Computed values

Q: What does r2SCAN+rVV10//rev-vdW-DF2 give for the reaction Ti(N(CH3)2)3* → Ti(N(CH3)2)2* + N(CH3)2* on Si/Ti-terminated C54-TiSi2(131) (axes a < b < c) (remark: this method puts whole depositions too far uphill)?
A: The ΔE_r (each adsorbed species calculated separately) is -0.09 eV.

Task: estimate the HSE06-D3(BJ)//r2SCAN+rVV10 result for the reaction Cl* + H* → HCl(g) (recombinative desorption) at two neighbouring rebonded atoms at a step's foot (Si-Cl and Ge-H) on otherwise hydrogen-covered silicon (001)-(2×1) surface with SB steps in the rebonded configuration (surface cell area 4.73 nm²) (remark: not checked against measurements).
Answer: reaction energy ΔE_r to the isolated products 2.86 eV

Q: What does optB88-vdW//rev-vdW-DF2 give for the reaction Ni(CH3CH(CH2)CH3)Cl* → NiCl* + CH3CH(CH2)CH3* on Al-terminated Ni2Al3(10-11) (remark: this method puts whole depositions too far uphill)?
A: The ΔE_r (each adsorbed species calculated separately) is -0.36 eV.

Task: estimate the optB88-vdW//rev-vdW-DF2 result for the dissociation of SiH₂Cl₂* into SiH₂Cl* and Cl* on the Si-terminated (112) surface of tetragonal WSi₂ precovered with 14.5 Si/nm² (1.24 nm² surface supercell) (remark: not checked against measurements; the surface itself rearranges; the layer rearranges into a lower form than its reference; an adsorbed state may be short-lived; the search may have missed a lower arrangement of the layer).
Answer: ΔE_r (each adsorbed species calculated separately) -1.66 eV

Q: What does r2SCAN+rVV10 give for the reaction Si-O + HBr → Si-Br + H-O of one molecule with one Si-O bond in a-SiO₂ (1 OH per 6 Si, Si₃₆O₇₅H₆ supercell) (site-averaged over 3 representative bonds) (remark: this method missed its lab check on reaction energies; the glass is a bond-switching model; at some sites the attacked bond doesn't fully break)?
A: The E(product) − E(empty glass) − E(free molecule) is 1.19 eV.

Task: estimate the r2SCAN+rVV10 result for the etch step F2(g) → F (on a further Ge) + F (on the site's own Ge), with none of the surface's bonds parted, though Ge-Ge is stretched to 3.0 Å (the first reaction of F2 near the Ge-Ge back bond of (*Ge)2GeF2; once the site has reacted with 1 HF) on Ge(100)-(2×1), with one H on each dimer atom (1.28 nm² cell) (remark: not checked against measurements).
Answer: ΔE (separated reactants → product) -4.46 eV

Task: estimate the rev-vdW-DF2 result for the reaction Al(iPr-amd)I* → Al(iPr-amd)* + I* on Al/Cu-terminated θ-CuAl2(101) (iPr-amd: N,N'-diisopropylacetamidinate) (remark: this method puts whole depositions too far uphill).
Answer: ΔE_r (each adsorbed species calculated separately) 0.06 eV

Q: What does rev-vdW-DF2//r2SCAN+rVV10 give for the reaction CH3* + H* → CH4(g) (recombinative desorption) at two neighbouring top atoms (C-CH3 and C-H) on otherwise hydrogen-covered diamond (111) surface (0.88 nm² surface cell) (remark: not checked against measurements; a structure isn't fully relaxed)?
A: The reaction energy with the products still adsorbed is 3.22 eV and the desorption energy of the gas-phase product is 0.14 eV.

Q: What does RPBE//rev-vdW-DF2 give for the breakup of surface-bound HCOOH into adsorbed HCO and OH fragments on the (111) face of iridium already carrying 7.8 CO per square nanometer (1.03 nm² surface supercell) (remark: not checked against measurements; the layer rearranges into a higher form than its reference, and a lower one may exist)?
A: The ΔE_r (each adsorbed species calculated separately) is 0.71 eV.

Task: estimate the RPBE//rev-vdW-DF2 result for the dissociation of Si₃H₈* into SiH₃SiH₂* and SiH₃* on the Si-terminated Mo₃Si(110) slab precovered by CO at 3.0 per nm² (1.35 nm² surface supercell) (remark: not checked against measurements; it may split as it lands; an adsorbate has partly split).
Answer: ΔE_r (each adsorbed species calculated separately) -1.02 eV

Task: estimate the RPBE//r2SCAN+rVV10 result for the ligand transfer Cl* + H(Me2amd) → Me2amd* + HCl (Me2amd = N,N'-dimethylacetamidinate), which hands Me2amd to a top Hf atom (originally bonded to 4 O and 3 Cl) on m-HfO₂(-111) chlorinated to 9.2 Cl per nm² (surface unit cell of 1.31 nm²) (remark: not checked against measurements; a far lower form of the product probably exists; a surface atom is also pulled from its site; includes the strain of a crowded layer; the product has a lower form).
Answer: ΔE (separated reactants → separated products) 1.61 eV

Q: What does optB88-vdW//rev-vdW-DF2 give for the reaction Zr(cyclo[CCHCHCHCH])(CH3)2(Cp)* → Zr(CH3)2(Cp)* + cyclo[CCHCHCHCH]* on Si-terminated ZrSi2(021) (axes c < a < b) (remark: this method puts whole depositions too far uphill)?
A: The ΔE_r (each adsorbed species calculated separately) is -0.06 eV.

Q: What does rev-vdW-DF2 give for the reaction SiH2I2* → SiH2I* + I* on Si-terminated CoSi2(111) precovered with 3.4 (EtCp) per nm² (1.49 nm² cell) (remark: not checked against measurements; the layer rearranges into a higher form than its reference, and a lower one may exist; the layer has a lower arrangement that the search missed)?
A: The ΔE_r (each adsorbed species calculated separately) is -0.76 eV.

Task: estimate the r2SCAN+rVV10 result for the ligand transfer F* + BBr3 → Br* + BFBr2, which hands Br to a top Zn atom (originally bonded to 5 F) on ZnF₂ (110) (surface unit cell of 1.65 nm²) (remark: not checked against measurements; the product has a lower form).
Answer: ΔE (separated reactants → separated products) -0.62 eV and product desorption energy 0.66 eV

Q: What does rev-vdW-DF2//r2SCAN+rVV10 give for the etch step (*N)(*O)2Si(NH2) + HF(g) + HF(g) → (*N)(*O)SiF(NH2) + *OH + HF(g) (HF breaking the Si-O back bond, with a second HF as the proton's relay) on amorphous Si2N2O with 1.7 NH2, 3.4 OH and 3.4 NH per nm² (at the Si that starts bonded to O at 1.63, O at 1.64, N at 1.71 and N at 1.72 Å, whose 1.63 Å bond breaks, 1.18 nm² cell) (remark: not checked against measurements; its edge-sharing tetrahedra may be unusually reactive; one patch of a glass that a learned potential made; one site of one small amorphous model; the surface is metastable, as it has a lower form)?
A: The ΔE_rxn with reactants and products at infinite separation is -0.35 eV and the reaction energy from separated reactants to adsorbed products is -0.99 eV.

Q: What does rev-vdW-DF2 give for the reaction Ta(CH3O)4(NH2)* → Ta(CH3OH)(CH3O)3(NH)* on N-terminated ε-TaN(10-11) (remark: this method puts whole depositions too far uphill; a bond is so stretched that an adsorbate may be little more than its pieces)?
A: The ΔE_r (each adsorbed species calculated separately) is 0.58 eV.

Task: estimate the optB88-vdW//rev-vdW-DF2 result for the elementary step CH₃F* → CH₃* + F* at the Si/Ti-terminated (0001) surface of Ti₅Si₃ (remark: not checked against measurements; the program warned about an electronic state).
Answer: ΔE_r (each adsorbed species calculated separately) -3.84 eV

Q: What does r2SCAN on r2SCAN+rVV10 geometries give for the reaction Sr-O + HF → Sr-F + H-O of one molecule with one Sr-O bond in SrTiO₃ glass (site picked for a low product: 2.54 Å bond, attacked Sr coordinated by 7 O, leaving O coordinated by 1 Ti and 3 Sr at 100°, 104°, 146° to the bond) (remark: the same calculation in r2SCAN+rVV10 missed its lab check on reaction energies; a learned potential made the glass; other bonds change too; the search is unsure in glasses with a metal; the molecule falls apart with no barrier; the attacked bond doesn't fully break)?
A: The E(product) − E(empty glass) − E(free molecule) is -2.01 eV.

Q: What does r2SCAN+rVV10//rev-vdW-DF2 give for the reaction Al(EtCp)* → Al* + (EtCp)* on Al-terminated NiAl(100) (remark: this method puts whole depositions too far uphill; an adsorbate's ring lies on the surface, and has nearly left its metal)?
A: The ΔE_r (each adsorbed species calculated separately) is -1.24 eV.

Q: What does r2SCAN+rVV10 give for the etch step *GaCl2 + *N + HF(g) + HF(g) → *GaCl2-F + *N-H + HF(g), where F is shared with Ga and Ga (HF splitting its H-F bond over GaCl2 and N, with a second HF as the proton's relay) on GaN(0001) with three Cl for every four top Ga atoms (surface unit cell of 1.05 nm²) (remark: not checked against measurements; other bonds change too; the polar slab has an unscreened field)?
A: The reaction energy ΔE = E(separated products) − E(separated reactants), best site found is 0.31 eV.

Q: What does RPBE//rev-vdW-DF2 give for the reaction Rh(acac)3* + O* → Rh(CH3C(O)CHC(CH2)O)(acac)2* + OH* on Rh(100) (acac: acetylacetonate) (remark: this method puts whole depositions too far uphill)?
A: The ΔE_r (each adsorbed species calculated separately) is -0.74 eV.

Task: estimate the PBE0-D3(BJ) on r2SCAN+rVV10 geometries result for the reaction Si-H + H2 → Si-H + H2 of one molecule with one Si-H bond in silicon-rich amorphous SiN:H network in which H makes up 13% of the atoms (Si₅₂N₅₆H₁₆ cell) (representative Si–H bond (1.49 Å) at an Si with 1 H, 1 N and 2 Si neighbours, the leaving H having 1 Si neighbours) (remark: the same calculation in r2SCAN+rVV10 missed its lab check on reaction energies; the glass is a bond-switching model; an exchange, so it measures only a rearrangement of the glass).
Answer: ΔE_r (free gas + empty glass → reacted glass + free gaseous byproduct, < 0 if favorable) 0.00 eV

Task: estimate the rev-vdW-DF2 on r2SCAN+rVV10 geometries result for the reaction Si-C + H2S → Si-SH + H-C of one molecule with one Si-C bond in hydrogenated amorphous silicon carbide (SiC:H) with 42% H (modelled as Si40C44H60) (at one 1.9 Å bond picked for a low transition state, with the attacked Si bonded to 4 C, and the leaving C to 4 Si at angles of 86°, 121° and 122° to the bond) (remark: the same calculation in r2SCAN+rVV10 missed its lab check on reaction energies; the glass is a bond-switching model).
Answer: E(product) − E(empty glass) − E(free molecule) 1.26 eV

Task: estimate the r2SCAN+rVV10 result for the reaction SiH3* + H* → SiH4(g) (recombinative desorption) at two neighbouring top atoms (In-SiH3 and In-H) on H-terminated InN(0001) apart from the reaction site (3/4 ML H, 1.30 nm² supercell) (remark: not checked against measurements).
Answer: reaction energy ΔE_r to the isolated products 1.15 eV

Q: What does rev-vdW-DF2 give for the reaction Si(CH₃)₂(CHCH₂)* → Si(CH₃)(CHCH₂)* + CH₃* on Al/Cu-terminated η2-CuAl(001) (axes b < c < a) (remark: not checked against measurements)?
A: The ΔE_r (each adsorbed species calculated separately) is 0.20 eV.

Task: estimate the rev-vdW-DF2 result for the reaction Ni(tmeda)Cl2* → Ni(CH3N(CH3)CH2CHN(CH3)CH3)Cl2* + H* on Ni(111) (tmeda: tetramethylethylenediamine) (remark: this method puts whole depositions too far uphill).
Answer: ΔE_r (each adsorbed species calculated separately) -0.78 eV

Q: What does rev-vdW-DF2 give for SiHF₃(ads) → SiHF₂(ads) + F(ads) on HfSi(210) (Si termination, b < c < a setting) (remark: not checked against measurements)?
A: The ΔE_r (each adsorbed species calculated separately) is -0.13 eV.

Task: estimate the r2SCAN+rVV10 result for the reaction O-SiHCl2* + OH → O-SiCl2* + H2O (hydrogen abstraction by a radical; following O-H* + SiHCl3 → O-SiHCl2* + HCl; the grafted Si is bonded to one O of the surface) on α-cristobalite SiO₂(101) with a single-silanol surface concentration of 4.9 × 10¹⁴ cm⁻² (1.63 nm² surface cell) (remark: not checked against measurements).
Answer: reaction energy with reactants and products at infinite separation -1.20 eV, reaction energy from isolated reactants to adsorbed products (before desorption) -1.63 eV and desorption energy of the gas-phase product 0.43 eV

Q: What does rev-vdW-DF2 give for the reaction cyclo[C(CH3)(NCH3)N(CH3)SiH2]* → SiH2N(C(CH3)(NCH3))(CH3)* on Ni/Si-terminated NiSi(010) (axes b < a < c) (remark: not checked against measurements; a bond is so stretched that an adsorbate may be little more than its pieces)?
A: The ΔE_r (each adsorbed species calculated separately) is -0.90 eV.

Task: estimate the r2SCAN on r2SCAN+rVV10 geometries result for the reaction As-Se + HF → As-F + H-Se of one molecule with one As-Se bond in As₂Se₃ glass (attack at the As of one AsSe3 unit, 2.41 Å bond taken as typical, leaving Se shared by 2 As with a bridging angle of 94°) (remark: the same calculation in r2SCAN+rVV10 missed its lab check on reaction energies; a learned potential made the glass).
Answer: E(product) − E(empty glass) − E(free molecule) 0.58 eV

Q: What does PBE0-D3(BJ) on r2SCAN+rVV10 geometries give for the reaction Si-O + HBr → Si-Br + H-O of one molecule with one Si-O bond in amorphous La2Si2O7 (at one 1.63 Å bond picked as typical, with the attacked Si bonded to 4 O, and the leaving O to 1 Si and 2 La at angles of 103° and 134° to the bond) (remark: the same calculation in r2SCAN+rVV10 missed its lab check on reaction energies; a learned potential made the glass; other bonds change too; the search is unsure in glasses with a metal; the molecule splits at another bond first)?
A: The E(product) − E(empty glass) − E(free molecule) is 0.70 eV.

Task: estimate the rev-vdW-DF2 result for cyclo[CH(SiH)CHCHCHCH](ads) → cyclo[CH(Si)CHCHCHCH](ads) + H(ads) on Mo/Si-terminated MoSi₂(110) (tetragonal phase) (remark: not checked against measurements).
Answer: ΔE_r (each adsorbed species calculated separately) 0.39 eV